Crystal, Symmetry, Theory, Result
LaRh3P (lanthanum rhodium phosphide), P4mm, r2SCAN meta-GGA, formation energy per atom -1.01 eV atom⁻¹
Mg2B (magnesium boride), R-3m, r2SCAN meta-GGA, theoretical density 2.09 g/cc; energy above the convex hull of competing phases 19 meV atom⁻¹; E_coh per atom 3.27 eV atom⁻¹; DOS at the Fermi level 0.28 per eV per atom